DFT results

Compound & Space group & Theory & Result \\
\hline
W$_2$CoB$_2$ & #71 & DFT (r2SCAN) & root mean square displacement (RMSD) of W along the crystallographic a axis at 298 K 0.044 Å; W rms displacement from equilibrium along b, ⟨u_b²⟩^(1/2), at 298 K 0.044 Å; rms displacement of W along c at 298 K 0.042 Å; root mean square displacement (RMSD) of Co along the crystallographic a axis at 298 K 0.056 Å; Co rms displacement from equilibrium along b, ⟨u_b²⟩^(1/2), at 298 K 0.047 Å; rms displacement of Co along c at 298 K 0.050 Å \\
walstromite (BaCa$_2$Si$_3$O$_9$) & - & DFT (r2SCAN) & root mean square displacement (RMSD) of Ba along the crystallographic a axis at 298 K 0.092 Å; Ba rms displacement from equilibrium along b, ⟨u_b²⟩^(1/2), at 298 K 0.105 Å; rms displacement of Ba along c at 298 K 0.085 Å; root mean square displacement (RMSD) of Ca along the crystallographic a axis at 298 K 0.086 Å; Ca rms displacement from equilibrium along b, ⟨u_b²⟩^(1/2), at 298 K 0.094 Å; rms displacement of Ca along c at 298 K 0.085 Å \\
Sr7Zr(BO3)6 & R-3 & DFT (r2SCAN) & rms displacement of Sr along c at 298 K 0.093 Å; Sr RMS displacement ⊥ c at 298 K 0.098 Å; rms displacement of Zr along c at 298 K 0.063 Å; Zr RMS displacement ⊥ c at 298 K 0.073 Å; rms displacement of B along c at 298 K 0.086 Å; B RMS displacement ⊥ c at 298 K 0.086 Å \\
FrNiAlF$_6$ & #74 & r2SCAN+U & root mean square displacement (RMSD) of Fr along the crystallographic a axis at 298 K 0.140 Å; Fr rms displacement from equilibrium along b, ⟨u_b²⟩^(1/2), at 298 K 0.128 Å; rms displacement of Fr along c at 298 K 0.133 Å; root mean square displacement (RMSD) of Ni along the crystallographic a axis at 298 K 0.078 Å; Ni rms displacement from equilibrium along b, ⟨u_b²⟩^(1/2), at 298 K 0.075 Å; rms displacement of Ni along c at 298 K 0.077 Å \\
SrPdIn$_4$ & #63 & DFT (r2SCAN) & root mean square displacement (RMSD) of Sr along the crystallographic a axis at 298 K 0.102 Å; Sr rms displacement from equilibrium along b, ⟨u_b²⟩^(1/2), at 298 K 0.098 Å; rms displacement of Sr along c at 298 K 0.117 Å; root mean square displacement (RMSD) of Pd along the crystallographic a axis at 298 K 0.096 Å; Pd rms displacement from equilibrium along b, ⟨u_b²⟩^(1/2), at 298 K 0.099 Å; rms displacement of Pd along c at 298 K 0.102 Å \\
KV$_5$Se$_8$ & #8 & DFT (r2SCAN) & root mean square displacement (RMSD) of Se along the crystallographic a axis at 298 K 0.088 Å; Se rms displacement from equilibrium along b, ⟨u_b²⟩^(1/2), at 298 K 0.086 Å; rms displacement of Se along c at 298 K 0.091 Å \\
Ca2(O2)F2 & C2/m & DFT (r2SCAN) & root mean square displacement (RMSD) of F along the crystallographic a axis at 298 K 0.095 Å; F rms displacement from equilibrium along b, ⟨u_b²⟩^(1/2), at 298 K 0.091 Å; rms displacement of F along c at 298 K 0.094 Å \\
SrCa$_2$Se$_3$ & #164 & r2SCAN+rVV10 & rms displacement of Sr along c at 298 K 0.094 Å; Sr RMS displacement ⊥ c at 298 K 0.090 Å; rms displacement of Ca along c at 298 K 0.095 Å; Ca RMS displacement ⊥ c at 298 K 0.095 Å; rms displacement of Se along c at 298 K 0.091 Å; Se RMS displacement ⊥ c at 298 K 0.091 Å \\
AgMg$_2$InTe$_4$ & #121 & r2SCAN+rVV10 & rms displacement of Ag along c at 298 K 0.185 Å; Ag RMS displacement ⊥ c at 298 K 0.177 Å; rms displacement of Mg along c at 298 K 0.148 Å; Mg RMS displacement ⊥ c at 298 K 0.146 Å; rms displacement of In along c at 298 K 0.134 Å; In RMS displacement ⊥ c at 298 K 0.136 Å \\
MgRuO$_4$ & #14 & DFT (r2SCAN) & root mean square displacement (RMSD) of Mg along the crystallographic a axis at 298 K 0.076 Å; Mg rms displacement from equilibrium along b, ⟨u_b²⟩^(1/2), at 298 K 0.081 Å; rms displacement of Mg along c at 298 K 0.076 Å; root mean square displacement (RMSD) of Ru along the crystallographic a axis at 298 K 0.067 Å; Ru rms displacement from equilibrium along b, ⟨u_b²⟩^(1/2), at 298 K 0.067 Å; rms displacement of Ru along c at 298 K 0.069 Å \\
KNO3 phase IV & Pnma & DFT (r2SCAN) & root mean square displacement (RMSD) of O along the crystallographic a axis at 298 K 0.226 Å; O rms displacement from equilibrium along b, ⟨u_b²⟩^(1/2), at 298 K 0.194 Å; rms displacement of O along c at 298 K 0.206 Å \\
HfF$_4$ & #14 & DFT (r2SCAN) & root mean square displacement (RMSD) of Hf along the crystallographic a axis at 298 K 0.060 Å; Hf rms displacement from equilibrium along b, ⟨u_b²⟩^(1/2), at 298 K 0.059 Å; rms displacement of Hf along c at 298 K 0.057 Å; root mean square displacement (RMSD) of F along the crystallographic a axis at 298 K 0.095 Å; F rms displacement from equilibrium along b, ⟨u_b²⟩^(1/2), at 298 K 0.094 Å; rms displacement of F along c at 298 K 0.090 Å \\
layered LiRhO2 & R-3m & DFT (r2SCAN) & rms displacement of Li along c at 298 K 0.117 Å; Li RMS displacement ⊥ c at 298 K 0.157 Å; rms displacement of Rh along c at 298 K 0.069 Å; Rh RMS displacement ⊥ c at 298 K 0.054 Å; rms displacement of O along c at 298 K 0.081 Å; O RMS displacement ⊥ c at 298 K 0.074 Å \\
Rb$_2$USi$_4$O$_{12}$ & #2 & DFT (r2SCAN) & root mean square displacement (RMSD) of Rb along the crystallographic a axis at 298 K 0.136 Å; Rb rms displacement from equilibrium along b, ⟨u_b²⟩^(1/2), at 298 K 0.235 Å; rms displacement of Rb along c at 298 K 0.146 Å; root mean square displacement (RMSD) of U along the crystallographic a axis at 298 K 0.089 Å; U rms displacement from equilibrium along b, ⟨u_b²⟩^(1/2), at 298 K 0.109 Å; rms displacement of U along c at 298 K 0.079 Å \\
La2O2(SO4) & C2/c & DFT (r2SCAN) & root mean square displacement (RMSD) of O along the crystallographic a axis at 298 K 0.106 Å; O rms displacement from equilibrium along b, ⟨u_b²⟩^(1/2), at 298 K 0.104 Å; rms displacement of O along c at 298 K 0.099 Å \\
SrInAsO & P63mc & DFT (r2SCAN) & rms displacement of Sr along c at 298 K 0.115 Å; Sr RMS displacement ⊥ c at 298 K 0.096 Å; rms displacement of In along c at 298 K 0.097 Å; In RMS displacement ⊥ c at 298 K 0.101 Å; rms displacement of As along c at 298 K 0.109 Å; As RMS displacement ⊥ c at 298 K 0.096 Å \\
Sr$_2$Ga$_2$SiO$_7$ & #4 & DFT (r2SCAN) & root mean square displacement (RMSD) of Si along the crystallographic a axis at 298 K 0.070 Å; Si rms displacement from equilibrium along b, ⟨u_b²⟩^(1/2), at 298 K 0.070 Å; rms displacement of Si along c at 298 K 0.070 Å; root mean square displacement (RMSD) of O along the crystallographic a axis at 298 K 0.086 Å; O rms displacement from equilibrium along b, ⟨u_b²⟩^(1/2), at 298 K 0.097 Å; rms displacement of O along c at 298 K 0.097 Å \\
NiGa$_2$GeO$_6$ & #15 & r2SCAN+U & root mean square displacement (RMSD) of Ge along the crystallographic a axis at 298 K 0.059 Å; Ge rms displacement from equilibrium along b, ⟨u_b²⟩^(1/2), at 298 K 0.057 Å; rms displacement of Ge along c at 298 K 0.052 Å; root mean square displacement (RMSD) of O along the crystallographic a axis at 298 K 0.075 Å; O rms displacement from equilibrium along b, ⟨u_b²⟩^(1/2), at 298 K 0.071 Å; rms displacement of O along c at 298 K 0.067 Å \\
Rb$_2$MnF$_5$ & #123 & r2SCAN+U & rms displacement of Rb along c at 298 K 0.137 Å; Rb RMS displacement ⊥ c at 298 K 0.172 Å; rms displacement of Mn along c at 298 K 0.088 Å; Mn RMS displacement ⊥ c at 298 K 0.119 Å; rms displacement of F along c at 298 K 0.154 Å; F RMS displacement ⊥ c at 298 K 0.159 Å \\
KScSeS & #160 & DFT (r2SCAN) & rms displacement of S along c at 298 K 0.092 Å; S RMS displacement ⊥ c at 298 K 0.090 Å \\
strontium hexahydroxocuprate(II) & No. 14 & DFT (r2SCAN) & root mean square displacement (RMSD) of Sr along the crystallographic a axis at 298 K 0.096 Å; Sr rms displacement from equilibrium along b, ⟨u_b²⟩^(1/2), at 298 K 0.086 Å; rms displacement of Sr along c at 298 K 0.094 Å; root mean square displacement (RMSD) of Cu along the crystallographic a axis at 298 K 0.098 Å; Cu rms displacement from equilibrium along b, ⟨u_b²⟩^(1/2), at 298 K 0.088 Å; rms displacement of Cu along c at 298 K 0.086 Å \\
SnSbSe3 & P21/m & r2SCAN+rVV10 & root mean square displacement (RMSD) of Se along the crystallographic a axis at 298 K 0.131 Å; Se rms displacement from equilibrium along b, ⟨u_b²⟩^(1/2), at 298 K 0.125 Å; rms displacement of Se along c at 298 K 0.118 Å \\
BaLa$_3$Ti$_4$O$_{12}$ & #1 & r2SCAN+U & root mean square displacement (RMSD) of Ba along the crystallographic a axis at 298 K 0.074 Å; Ba rms displacement from equilibrium along b, ⟨u_b²⟩^(1/2), at 298 K 0.072 Å; rms displacement of Ba along c at 298 K 0.074 Å; root mean square displacement (RMSD) of La along the crystallographic a axis at 298 K 0.082 Å; La rms displacement from equilibrium along b, ⟨u_b²⟩^(1/2), at 298 K 0.076 Å; rms displacement of La along c at 298 K 0.078 Å \\
mullite-type Bi$_2$Fe$_4$O$_9$ & - & r2SCAN+U & root mean square displacement (RMSD) of Bi along the crystallographic a axis at 298 K 0.082 Å; Bi rms displacement from equilibrium along b, ⟨u_b²⟩^(1/2), at 298 K 0.078 Å; rms displacement of Bi along c at 298 K 0.093 Å; root mean square displacement (RMSD) of Fe along the crystallographic a axis at 298 K 0.080 Å; Fe rms displacement from equilibrium along b, ⟨u_b²⟩^(1/2), at 298 K 0.075 Å; rms displacement of Fe along c at 298 K 0.072 Å \\